Compound, Symmetry, System, Theory, Remark, Result
LaAu2Zn2, "I4/mmm, #139", [001] axis strained uniaxially by +0.5%, r²SCAN-L, -, volume per atom 21.1 Å3/atom
CrRh, "Pmma, #51", -, HSE03, -, average DOS within approximately ±0.2 eV of the Fermi level 0.919 states/eV per atom; Fermi-surface average of vF 3.995 10⁵ m/s
BaZnO2, "Cmcm, #63", "biaxial ε∥ = +2%, (010) plane", N12-SX, -, calculated band gap 3.84 eV
Ag4Al, "Immm, #71", pressure: 5 GPa, hybrid DFT (HSE06), -, calculated band gap 0.00 eV
MgB2F8, "C2/m, #12", -, PBEsol+D3(BJ), -, formation energy per atom -3.06 eV/atom
Rh3Al, Pm-3m, -, DFT (PBEsol), -, volume per atom 13.5 Å3/atom
Mg2Hg3Te5, "I-4m2, #119", -, DFT (r2SCAN), -, mh* (harmonic average over directions) 0.178 m0
Y2IrSi, "Amm2, #38", -, HISS, without LO-TO splitting, top zone-centre optical mode 346 cm^-1
CaLa2Cd3, P4/mmm, on the lattice of CaLa2Zn3, BEEF-vdW, -, calculated band gap 0.00 eV
HgZnSeS, "Cc, #9", [010] axis strained uniaxially by +1.2%, DFT (r2SCAN), -, strain energy per atom 0.672 meV/atom; σ_uniaxial (tensile > 0) 0.745 GPa
GeSnSTe, "C2/m, #12", -, HISS, -, calculated smallest direct gap 0.174 eV
Zr2GeSiO8, "C2/m, #12", -, BEEF-vdW, -, calculated smallest direct gap 1.356 eV
CaIn2As2, "R-3m, #166", -, PET-OMAD-S (machine-learned potential), without LO-TO splitting, top zone-centre optical mode 204 cm^-1
Mg2PdAg, "P4/mmm, #123", -, OFR2, -, calculated band gap 0.00 eV
ScAg5, P-62m, -, DFT (PBEsol), -, formation energy per atom -0.14 eV/atom
Au3Ag4, "Immm, #71", [010] axis strained uniaxially by +1.2%, EAM (force field), -, strain energy per atom 0.392 meV/atom; σ_uniaxial (tensile > 0) 0.628 GPa
GeTe2, "Fdd2, #43", "biaxial ε∥ = -3%, (001) plane", PET-OMat-S+D3(BJ) (machine-learned potential), -, volume per atom 33.7 Å3/atom
Re3Ga, "Fm-3m, #225", -, DFT (LDA), without LO-TO splitting, top zone-centre optical mode 203 cm^-1
W3Rh, "Pm-3m, #221", -, HISS, -, calculated band gap 0.00 eV
Na2HgSiS2Se2, "C2, #5", -, DFT (PBEsol), without LO-TO splitting, top zone-centre optical mode 539 cm^-1
BaSrZn4, Imm2, -, DFT (PBEsol), -, formation energy per atom -0.19 eV/atom
CaAl2S4, I422, on the lattice of SrAl2S4, HSE06+BSE, -, index of refraction at 589 nm (excitons included) 2.375
CuAg2C3N3Se2S, "Cm, #8", -, DFT (r2SCAN), -, total (electronic + ionic) dielectric constant 6.6
SrFI, "P4/nmm, #129", fixed BaFI cell, DFT (PBEsol), -, lowest zone-center optical phonon frequency (negative if imaginary) 51.60 cm^-1; mean electronic dielectric constant ε∞ 3.601; polarization-averaged long-wavelength refractive index 1.898; birefringence (ne − no) -0.029
CrB3, "R-3m, #166", fixed ReB3 cell, DFT (PBEsol), "doubtful: the average over energy may be far from the value at the Fermi level itself, and can even change the other way", average DOS within approximately ±0.2 eV of the Fermi level 0.390 states/eV per atom
Nb2MoO8, P1, +1.6% biaxial strain in the (001) plane, DFT (PBEsol), -, lowest zone-center optical phonon frequency (negative if imaginary) 60.95 cm^-1; mean electronic dielectric constant ε∞ 5.199; polarization-averaged long-wavelength refractive index 2.280
Mg2Zn2SeTe3, "P-4m2, #115", -, DFT (r2SCAN), without LO-TO splitting, top zone-centre optical mode 311 cm^-1
Ga6Se5S, "P3m1, #156", -, DFT (LDA), -, volume per atom 23.0 Å3/atom
SrAgAuGe2, "I-4m2, #119", -, DFT (PBEsol), -, lowest zone-center optical phonon frequency (negative if imaginary) 39.91 cm^-1
SrAuSb, "Amm2, #38", -, DFT (PBEsol), -, calculated band gap 0.00 eV
Mg3ZnSe4, "Amm2, #38", "+2% biaxial strain in (010), no Poisson relaxation", r²SCAN+D4, -, calculated band gap 2.52 eV
Li2ScO6I, R-3, at 8 GPa, hybrid DFT (HSE06), -, calculated band gap 4.85 eV